Computed values

Crystal	Case	Functional	Remark	e$_{31}$ [C/m2]	e$_{32}$ [C/m2]	e$_{15}$ [C/m2]	e$_{24}$ [C/m2]
polar orthorhombic (Pca21) ZrO2 with Y on 12.5% of the cation sites and compensating vacancies on 3.12% of the O sites	(001) film at -2% biaxial strain, one quasi-random Zr28Y4O62 cell, single domain, axis 1 the long one and 3 along the polarization as counted from fluorite	r2SCAN+rVV10	not checked against measurements; a more distorted form of the stress-free polar phase is lower; linear only in small strains	3.86	-2.40	0.30	1.09
cation-codoped polar orthorhombic Hf$_{0.5}$Zr$_{0.5}$O$_2$ containing Y (6.25% of cation sites) and P (6.25% of cation sites)	zero external stress, one Hf$_{14}$Zr$_{14}$Y$_2$P$_2$O$_{64}$ SQS supercell, one domain, index 1 for the long axis and 3 for the polar axis, pointing along P relative to fluorite	HSE06 hybrid DFT	not checked against measurements	-2.61	-2.55	-0.31	0.55